{"compound": "BiSb", "space_group": "Fm-3m", "method": "PBE+D4", "Fermi-surface average of v_F [10⁵ m/s]": 7.261, "energy per atom referenced to the P2/m structure [meV/atom]": 10.65}